Task: estimate the RPBE//r2SCAN+rVV10 result for the reaction Cu* + Hacnac(g) → Cu vacancy holding 1 H + Cu(acnac)(g) (acnac = 4-iminopent-2-en-2-olate) at a top Cu atom (originally bonded to 1 O) on bare Cu2O(111) (1.24 nm² cell) (remark: r2SCAN+rVV10 missed its lab check on which materials etch; its electronic state is in doubt).
Answer: energy of the overall reaction per atom removed 0.98 eV